Simulation summary

compound; space group; theory; ΔH_mix relative to Y2OBr2 (C2/m) and Y2OI2 (C2/m) [meV atom⁻¹]
Y2OIBr; C2/m; r2SCAN+D3(BJ); -1.713